Calculated properties

[transition-state theory on r2SCAN+rVV10] methylated a-SiO2 representing SiOCH, with surface densities of 2.8 nm⁻² for Si-CH3 and 1.4 nm⁻² for OH, H2O adsorbed on a full inhibitor layer of bis(dimethylamino)dimethylsilane (bound by SiMe2(NMe2)2 + H* → SiC4H12N* + C2H7N; 0.7 per nm²), lateral cell area: 1.45 nm² (remark: this method missed its lab check on layers' densities and losses; one patch of a glass that a learned potential made; the slab may have a lower form): Arrhenius activation energy of molecular desorption (250 °C) = 0.22 eV, log10 of the prefactor of molecular desorption in s⁻¹ (250 °C) = 14.5, log10 of the rate constant of molecular desorption in s⁻¹ (150 °C) = 11.8, log10 of the rate constant of molecular desorption in s⁻¹ (250 °C) = 12.4, log10 of the rate constant of molecular desorption in s⁻¹ (350 °C) = 12.7, log10 of the rate constant of molecular desorption in s⁻¹ (450 °C) = 12.9
[transition-state theory on HSE06-D3(BJ)//r2SCAN+rVV10] amorphous Si3N4 with 4.3 F and 4.3 NH per nm², tricarbonyl(trimethylenemethane)ruthenium adsorbed, 1.16 nm² cell (remark: not checked against measurements; one patch of a glass that a learned potential made; the slab has a lower form): Arrhenius activation energy of molecular desorption (250 °C) = 0.66 eV, log10 of the rate constant of molecular desorption in s⁻¹ (150 °C) = 9.3, log10 of the rate constant of molecular desorption in s⁻¹ (250 °C) = 10.8, log10 of the rate constant of molecular desorption in s⁻¹ (350 °C) = 11.8, log10 of the rate constant of molecular desorption in s⁻¹ (450 °C) = 12.5